Calculated properties

Task: estimate the ωB97M-V//r2SCAN+rVV10 result for the reaction CoCp(CO)2 → Co(C5H5)(CO)* + CO (CoCp(CO)2 = dicarbonyl(cyclopentadienyl)cobalt) on a-HfO2 with a surface OH coverage of 6.7 per nm² (1.19 nm² surface unit cell) (remark: not checked against measurements; one patch of a glass that a learned potential made; other bonds change too).
Answer: adsorbed-product state energy with respect to the isolated reactants -0.31 eV, overall reaction energy, separated reactants to separated products -0.05 eV and E_des of the gaseous product 0.26 eV